wurtzite AlN (P6₃mc), Si_Al-Zr_Al pair, charge 0, spin 1, about C1 symmetry, nucleus: N with 1 Si at 1.71 Å, 2 Al at 1.86 to 1.92 Å and 1 Zr at 2.18 Å, 2.18 Å from the atom with the most spin / HSE / isotropic ¹⁴N hyperfine coupling a: 1.83 MHz / axial ¹⁴N hyperfine coupling b (A∥ = a + 2b): 1.02 MHz / net spin on the atom (in its Voronoi cell): 0.094 electrons / net s spin on the atom (in its PAW sphere): 0.001 electrons / net p spin on the atom (in its PAW sphere): 0.012 electrons